amorphous In-Ga oxide (In:Ga = 3:1), In atom (neighbours O at 2.05, 2.15, 2.21, 2.25 and 2.32 Å; H at 1.94 Å; nearest metal In at 3.01 Å; 1.94 Å from the defect) at an O vacancy holding one H (charge +1; as H on metal; the missing O was bonded to 4 In; nearest metals In at 2.2 Å, In at 2.4 Å, In at 2.6 Å, In at 2.7 Å and Ga at 2.9 Å) by HSE06 on r2SCAN geometries (remark: such values missed their lab check, which had only other elements; a learned potential made the glass) -> ¹¹⁵In NMR quadrupolar coupling parameter C_Q -237 MHz, asymmetry parameter of the nuclear quadrupole interaction 0.48
amorphous In-Zn-O with In:Zn = 2:1, In atom (bonded to 5 O; to 6 O without the defect; 2.02 Å from the defect) at an O vacancy (charge +2; the missing O was bonded to 3 In; nearest metals In at 2.0 Å, In at 2.3 Å, Zn at 3.3 Å, In at 3.3 Å and In at 3.6 Å) by HSE06 on r2SCAN geometries (remark: such values missed their lab check, which had only other elements; a learned potential made the glass; the structure isn't a minimum in HSE06; includes a lasting rearrangement of the glass) -> ¹¹⁵In NMR quadrupolar coupling parameter C_Q 360 MHz
amorphous In-Ga oxide (In:Ga = 2:1), In atom (bonded to 6 O at 2.12 to 2.48 Å), defect-free, quenched sample 5 by HSE06 on r2SCAN geometries (remark: such values missed their lab check, which had only other elements; a learned potential made the glass) -> ¹¹⁵In NMR quadrupolar coupling parameter C_Q 272 MHz
amorphous multicomponent oxide with In, Ga and Zn cations in a mole ratio of 2:3:1, In atom (bonded to 6 O; 3.51 Å from the defect) at an O vacancy holding two H (charge 0; as two H on metals; the missing O was bonded to 1 In, 2 Ga and 1 Zn; nearest metals Ga at 2.0 Å, Ga at 2.2 Å, In at 2.3 Å, Zn at 2.8 Å and Ga at 3.4 Å) by r²SCAN (remark: such values missed their lab check, which had only other elements; a learned potential made the glass) -> ¹¹⁵In NMR quadrupolar coupling parameter C_Q -267 MHz, asymmetry parameter of the nuclear quadrupole interaction 0.42
amorphous multicomponent oxide with In, Ga and Zn cations in a mole ratio of 3:2:1, In atom (bonded to 6 O; 2.59 Å from the defect) at interstitial H (charge +1; as a hydroxyl; nearest metals In at 2.6 Å, In at 2.6 Å, Ga at 2.6 Å, Ga at 2.7 Å and In at 3.0 Å) by HSE06 on r2SCAN geometries (remark: such values missed their lab check, which had only other elements; a learned potential made the glass; the sign means little, as η is near 1) -> ¹¹⁵In NMR quadrupolar coupling parameter C_Q -111 MHz
amorphous multicomponent oxide with In, Ga and Zn cations in a mole ratio of 1:4:1, In atom (bonded to 6 O; 3.50 Å from the defect) at an O vacancy (charge +2; the missing O was bonded to 1 In and 2 Ga; nearest metals Ga at 2.1 Å, In at 2.1 Å, Ga at 2.6 Å, Ga at 3.0 Å and In at 3.5 Å) by r²SCAN (remark: such values missed their lab check, which had only other elements; a learned potential made the glass) -> ¹¹⁵In NMR quadrupolar coupling parameter C_Q 174 MHz, asymmetry parameter of the nuclear quadrupole interaction 0.38
amorphous In-Zn-O with In:Zn = 5:1, In atom (bonded to 6 O; 3.89 Å from the defect) at an O vacancy holding one H (charge -1; as H on metal; the missing O was bonded to 3 In; nearest metals In at 1.8 Å, In at 2.1 Å, In at 2.4 Å, In at 3.4 Å and In at 3.6 Å) by LAK on r2SCAN geometries (remark: such values missed their lab check, which had only other elements; a learned potential made the glass; it may ionize in a larger cell; metals trap two of the electrons, and in HSE06 such forms are almost never as stable as charge +1; the sign means little, as η is near 1) -> ¹¹⁵In NMR quadrupolar coupling parameter C_Q 136 MHz
amorphous multicomponent oxide with In, Ga and Zn cations in a mole ratio of 1:3:2, In atom (bonded to 6 O; 3.98 Å from the defect) at interstitial H (charge -1; as H on metal; nearest metals Zn at 1.7 Å, Zn at 1.7 Å, Ga at 2.6 Å, Ga at 3.0 Å and Zn at 3.6 Å) by r²SCAN (remark: such values missed their lab check, which had only other elements; a learned potential made the glass; usually not the lowest form at this charge) -> ¹¹⁵In NMR quadrupolar coupling parameter C_Q 269 MHz, asymmetry parameter of the nuclear quadrupole interaction 0.23
amorphous multicomponent oxide with In, Ga and Zn cations in a mole ratio of 2:1:2, In atom (bonded to 5 O at 2.07 to 2.23 Å) (the lower in coupling of 2 such), defect-free, melt-quenched sample 5 by HSE06 on r2SCAN geometries (remark: such values missed their lab check, which had only other elements; a learned potential made the glass) -> ¹¹⁵In NMR quadrupolar coupling parameter C_Q -217 MHz
amorphous In-Ga-Zn oxide (In:Ga:Zn = 5:1:3), In atom (bonded to 6 O; to 5 O without the defect; 3.89 Å from the defect) at an O vacancy holding two H (charge +2; as one H on metal and a hydroxyl; the missing O was bonded to 2 In and 2 Zn; nearest metals In at 1.9 Å, Zn at 2.1 Å, Zn at 2.2 Å, In at 2.6 Å and Zn at 3.7 Å) by r²SCAN (remark: such values missed their lab check, which had only other elements; a learned potential made the glass) -> ¹¹⁵In NMR quadrupolar coupling parameter C_Q 346 MHz, asymmetry parameter of the nuclear quadrupole interaction 0.81
low-density amorphous InGaZnO4 (5.24 g/cm³), In atom (bonded to 6 O; 2.91 Å from the defect) at an O vacancy with one H 2.4 Å away (charge -1; as H on metal; the missing O was bonded to 1 Ga and 2 Zn; the metals nearest to the vacant site are Zn at 1.5 Å, Ga at 1.6 Å, Zn at 1.6 Å, Zn at 3.5 Å and Ga at 3.6 Å) by r²SCAN (remark: such values missed their lab check, which had only other elements; a learned potential made the glass; metals trap two of the electrons, and in HSE06 such forms are almost never as stable as charge +1) -> ¹¹⁵In NMR quadrupolar coupling parameter C_Q 204 MHz, asymmetry parameter of the nuclear quadrupole interaction 0.84
amorphous multicomponent oxide with In, Ga and Zn cations in a mole ratio of 10:1:1, In atom (bonded to 6 O at 2.06 to 2.29 Å) (the lower in coupling of 2 such), defect-free, melt-quenched sample 5 by HSE06 on r2SCAN geometries (remark: such values missed their lab check, which had only other elements; a learned potential made the glass) -> ¹¹⁵In NMR quadrupolar coupling parameter C_Q -205 MHz
amorphous multicomponent oxide with In, Ga and Zn cations in a mole ratio of 4:2:3, In atom (with a share of the trapped electrons; neighbours O at 2.05, 2.16, 2.20, 2.31 and 2.42 Å; nearest metal Zn at 2.98 Å; 2.14 Å from the defect) at an O vacancy with one H 3.4 Å away (charge -1; as H on metal; the missing O was bonded to 1 In, 1 Ga and 2 Zn; the metals nearest to the vacant site are In at 1.4 Å, In at 2.1 Å, In at 2.1 Å, Zn at 3.0 Å and Ga at 3.4 Å) by HSE06 on r2SCAN geometries (remark: such values missed their lab check, which had only other elements; a learned potential made the glass; metals trap two of the electrons, and in HSE06 such forms are almost never as stable as charge +1) -> ¹¹⁵In NMR quadrupolar coupling parameter C_Q -227 MHz, asymmetry parameter of the nuclear quadrupole interaction 0.34
amorphous In-Ga-Zn oxide (In:Ga:Zn = 1:2:1), In atom (bonded to 4 O; to 5 O without the defect; 3.40 Å from the defect) at an O vacancy (charge 0; the missing O was bonded to 1 In, 1 Ga and 1 Zn; nearest metals In at 1.3 Å, Ga at 1.7 Å, Zn at 3.2 Å, In at 3.4 Å and Zn at 3.5 Å) by HSE06 on r2SCAN geometries (remark: such values missed their lab check, which had only other elements; a learned potential made the glass; includes a lasting rearrangement of the glass) -> ¹¹⁵In NMR quadrupolar coupling parameter C_Q -223 MHz
amorphous In-Zn-O with In:Zn = 1:1, In atom (with a share of the trapped electrons; neighbours O at 2.23, 2.27, 2.29 and 2.31 Å; nearest metal Zn at 2.93 Å; 1.93 Å from the defect) at an O vacancy with one H 2.3 Å away (charge -1; as H on metal; the missing O was bonded to 1 In and 3 Zn; the metals nearest to the vacant site are In at 1.9 Å, Zn at 2.0 Å, Zn at 2.2 Å, Zn at 2.2 Å and In at 3.0 Å) by r²SCAN (remark: such values missed their lab check, which had only other elements; a learned potential made the glass; it may ionize in a larger cell; metals trap two of the electrons, and in HSE06 such forms are almost never as stable as charge +1) -> ¹¹⁵In NMR quadrupolar coupling parameter C_Q -158 MHz, asymmetry parameter of the nuclear quadrupole interaction 0.32
amorphous In-Zn-O with In:Zn = 1:2, In atom (with a share of the trapped electrons; neighbours O at 2.06, 2.18 and 2.23 Å; nearest metal Zn at 2.64 Å; 1.6 Å from the defect) at an O vacancy with one H 4.2 Å away (charge -1; as H on metal; the missing O was bonded to 2 In and 2 Zn; the metals nearest to the vacant site are In at 1.6 Å, Zn at 2.0 Å, Zn at 2.5 Å, In at 3.1 Å and Zn at 3.3 Å) by r²SCAN (remark: such values missed their lab check, which had only other elements; a learned potential made the glass; it may ionize in a larger cell; metals trap two of the electrons, and in HSE06 such forms are almost never as stable as charge +1) -> ¹¹⁵In NMR quadrupolar coupling parameter C_Q 343 MHz, asymmetry parameter of the nuclear quadrupole interaction 0.66